Compound  Space group  System  measured  Functional  Result
Sn2Zn3Cu  Pmm2, no. 25  ε_biax = +1.5% in the (100) plane  -  DFT (PBEsol)  lattice parameter a 2.880 Å; lattice parameter b 6.349 Å; unit-cell parameter c 6.250 Å; calculated density 7.225 g/cm3; average nearest-neighbor distance 2.597 Å; shortest center-to-vertex distance in the Cu coordination polyhedron 2.445 Å
spinel Si3N4  -  -  a = 7.8 Å (γ, powder, X-ray diffraction), density 4 g/cm³ (γ)  DFT (PBEsol)  lattice parameter a 7.744 Å; calculated density 4.013 g/cm3; average nearest-neighbor distance 1.806 Å; shortest interatomic distance involving Si 1.776 Å
WCr6Ba4O16  Fmm2, no. 42  -  -  PBE+U  lattice parameter a 14.23 Å; lattice parameter b 14.25 Å; unit-cell parameter c 10.41 Å
hcp Tl  -  -  a = 3.456, c = 5.53 Å (hcp, 291 K, X-ray diffraction), density 11.85 g/cm³ (α, hexagonal, 293 K)  DFT (PBEsol)  lattice parameter a 3.511 Å; unit-cell parameter c 5.379 Å; calculated density 11.82 g/cm3; average nearest-neighbor distance 3.368 Å